Crystal, Space group, Theory, Conduction-band effective mass [m_0]
Zn2As2O7, C2/m, DFT (r2SCAN), 0.31